DFT results

r²SCAN gives ZnCu2RuY4 in R-3m a L* value of 74, an a* coordinate in CIELAB color space of 0.00, a CIELAB b* of 6 and a CIE 1976 a,b chroma of 6.

r²SCAN predicts that PdIr2RhLa6 in R3 has a L* value of 72, an a* coordinate in CIELAB color space of -1, a CIELAB b* of -1 and a CIE 1976 a,b chroma of 1.

r2SCAN+rVV10 gives Ca2GaBi4 in I4/mmm a L* value of 88, an a* coordinate in CIELAB color space of -1, a CIELAB b* of 3 and a CIE 1976 a,b chroma of 4.

r²SCAN gives ZnNbTi in P4/nmm a L* value of 81, an a* coordinate in CIELAB color space of 6, a CIELAB b* of 2 and a CIE 1976 a,b chroma of 6.

r²SCAN gives PdScY2 in P4/mmm a L* value of 77, an a* coordinate in CIELAB color space of 2, a CIELAB b* of 8 and a CIE 1976 a,b chroma of 8.

r²SCAN gives AlPd2La5 in I4/mcm a L* value of 83, an a* coordinate in CIELAB color space of -2, a CIELAB b* of 8 and a CIE 1976 a,b chroma of 8.

r²SCAN predicts that SnTl2Ce in P4/mmm has a L* value of 85, an a* coordinate in CIELAB color space of 0.00, a CIELAB b* of 5 and a CIE 1976 a,b chroma of 5.

r²SCAN gives RhNbTa14 in Cmmm a L* value of 78, an a* coordinate in CIELAB color space of 2, a CIELAB b* of 4 and a CIE 1976 a,b chroma of 5.